Computed values

RPBE run on interstitial C at the coincidence interface of Si-terminated CoSi2(111) with bcc Ta(110), one solute atom per 1.22 nm², matched at 5:8 surface cells, rotated by 24.7°, Ta strained by 0.5% and -1.5% (remark: not checked against measurements; an idealized interface, with no sites tried inside the Ta; it's nearly two separate defects in one place) finished: segregation energy from its most stable form, which pushes one Co off its site into an interstice, in bulk CoSi2 (negative if bound) (most stable site) = -2.96 eV